Simulation summary

* MoCd6 [Fm-3m]: r2SCAN meta-GGA cell volume per atom 21.4 A^3/atom
* FeCo9Pt2 [P3m1]: TM electronic DOS in a window of about ±0.4 eV centered on the Fermi energy 0.893 states/eV per atom, electron spin polarization in an energy window around EF -61.43 %, largest local spin magnetic moment μ_spin 2.690 Bohr magnetons
* wolframite-type ScTaO4, uniaxial [010] strain of -1.2%: HSE06 hybrid DFT cell volume per atom 11.6 A^3/atom
* MgGeO3 [R3], -1.2% biaxial strain in the (0001) plane: rigid-ion Morse (force field) energy difference ΔE with respect to the unstrained lattice 3.980 meV per atom, half-trace of the in-plane stress tensor (compression negative) -5.571 GPa
* V2MoO8 [Cmm2], uniaxial [100] strain of -0.75%: evGW0@PBEsol calculated band-gap energy 2.49 eV
* Ca8Pd [Fm-3m]: DFT-LDA (remark: doubtful) electronic DOS in a window of about ±0.2 eV centered on the Fermi energy 0.922 states/eV per atom, Poisson's ratio (Hill) 0.306, polycrystalline longitudinal elastic wave velocity vl 4.297 km s⁻¹, polycrystalline transverse sound velocity 2.271 km s⁻¹, Debye temperature (elastic) 231.0 K
* CuTa2Sb3 [P-4m2]: DFT-LDA electronic DOS in a window of about ±0.2 eV centered on the Fermi energy 0.562 states/eV per atom
* HfWO5 [Pm], -1% (001) biaxial strain: r2SCAN meta-GGA energy difference ΔE with respect to the unstrained lattice 3.679 meV per atom, half-trace of the in-plane stress tensor (compression negative) -4.312 GPa
* MgHg4SeTe4 [R3m], using the MgCd4SeTe4 cell parameters: r2SCAN meta-GGA average nearest-neighbor distance ⟨dNN⟩ 2.775 angstrom, mean bond length between the Hg site and its 4 nearest neighbours 2.802 angstrom
* Al4GaAs5 [I-4]: GGA-PBEsol cell volume per atom 22.9 A^3/atom
* Pb3STeSe [C2/m], +2.4% (100) biaxial strain: HSE06 hybrid DFT lattice constant a 22.38 angstrom, b lattice parameter 4.503 angstrom, unit cell dimension c 7.809 angstrom, density 7.736 g/cc, average nearest-neighbor distance ⟨dNN⟩ 3.036 angstrom, minimum distance from Pb to its nearest neighbors 2.901 angstrom
* TiNi3 [Pmmn]: DFT-LDA (remark: doubtful: it includes the strain energy of another functional's geometry) ΔE (vs. P63/mmc phase) 61.02 meV per atom
* IrCo11 [P-62m]: r2SCAN meta-GGA electronic DOS in a window of about ±0.4 eV centered on the Fermi energy 0.848 states/eV per atom, electron spin polarization in an energy window around EF -65.87 %, largest local spin magnetic moment μ_spin 1.829 Bohr magnetons
* C6H16Al2Cl4N2 [P-1], at a pressure of 1 GPa: PET-OMAD-S+D3(BJ) (machine-learned potential) cell volume per atom 10.0 A^3/atom
* ZnAs2F12 [P-1]: rSCAN (remark: doubtful: it includes the strain energy of another functional's geometry) ΔHf -2.31 eV atom⁻¹
* WInOBr4 [C2/m], -4.5% (100) biaxial strain: rev-vdW-DF2 largest W–ligand distance in the first coordination shell 1.818 angstrom, lattice strain perpendicular to the (100) planes 3.144 %
* SnO2 [Fd-3m], +3% shear strain between [110] and [001]: GGA-PBEsol calculated band-gap energy 1.85 eV; vs observed: unstrained SnO2 (rutile, P42/mnm): band gap 3.7 eV (0 K)
* Zr5MoSi4 [P4/m]: PET-OMAD-S (machine-learned potential) compression modulus 139 GPa
* TiSiO4 [Pmmm], ε_biax = -3% in the (001) plane, all other strains zero: HSE06 hybrid DFT calculated band-gap energy 2.91 eV
* BaSrCa2Zn2N4 [Amm2]: PBEsol+D3(BJ) (remark: doubtful: it includes the strain energy of another functional's geometry) ΔHf -0.65 eV atom⁻¹
* MgCdSeTe [R3m], -2% biaxial strain in the (10-10) plane: PET-MAD-S 1.6 (machine-learned potential) cell volume per atom 30.2 A^3/atom
* Pb2MgSe3 [Immm], +3% biaxial strain in the (001) plane: GGA-PBEsol harmonic average of the effective mass of holes over crystal directions 0.193 m0, energy difference ΔE with respect to the unstrained lattice 13.79 meV per atom, half-trace of the in-plane stress tensor (compression negative) 2.827 GPa
* Fe2Ru9Cu [P4/mmm], +1.5% (001) biaxial strain: GGA-PBEsol electronic DOS in a window of about ±0.4 eV centered on the Fermi energy 1.191 states/eV per atom, electron spin polarization in an energy window around EF -3.52 %, largest local spin magnetic moment μ_spin 1.223 Bohr magnetons, energy difference ΔE with respect to the unstrained lattice 7.112 meV per atom, half-trace of the in-plane stress tensor (compression negative) 6.055 GPa
* Pb2RuTaO6 [P4/mmm]: PBEsol+DMFT largest local d moment surviving at long times in the paramagnet 0.547 Bohr magnetons, highest instantaneous on-site magnetic moment of the d electrons 1.348 Bohr magnetons, quasiparticle mass enhancement factor m*/mb 1.818